Within PET-OMat-S (machine-learned potential), CuZnS4 (#14) is found to have an atomic volume of 17.2 Å^3/atom.